Computed values

* Pd2BaS4 (#11), Sb_S (next to 1 S), 1 in 16: GAM M_tot per cell 1 μ_B, largest on-site spin moment 0.249 μ_B
* KCsSb3 (#69), neutral V_K, 30-atom cell: PBEsol (remark: doubtful) M_tot per cell 0.339 μ_B, largest on-site spin moment 0.022 μ_B
* SiO2 (Pmma), neutral Si vacancy (site 2 of 2), 36-atom cell: r²SCAN+D4 M_tot per cell 4 μ_B, largest on-site spin moment 0.757 μ_B
* Al6GaAs6Sb (#160), neutral Ga_As (site 6 of 6), 42-atom cell: r2SCAN (remark: doubtful: the moment doesn't fit the electron count, so bands are partly filled on this k-mesh) M_tot per cell 1.112 μ_B, largest on-site spin moment 0.186 μ_B
* bismuth(I) bromide (#2), Pb_Bi (site 1 of 4), 1 in 16: LDA M_tot per cell 0.944 μ_B, largest on-site spin moment 0.261 μ_B
* AlBa2LiS4 (#11), P_S (site 1 of 3), 1 in 16: r2SCAN M_tot per cell 1 μ_B, largest on-site spin moment 0.441 μ_B
* Mn3Cr3O8 (#12), vanadium at the chromium position (site 1 of 2), 1 in 6: PBEsol+U (remark: not the ground state) M_tot per cell 45 μ_B, largest on-site spin moment 4.624 μ_B
* RhInF6 (#12), neutral V_F (site 2 of 2), 32-atom cell: r²SCAN+D3(BJ) M_tot per cell 1 μ_B, largest on-site spin moment 0.686 μ_B